DFT results

Q: What does DFT (r2SCAN) give for monoclinic TaTi$_{5}$N$_{6}$ (C2/m)?
A: The shear modulus is 194 GPa and the Young's modulus is 481 GPa.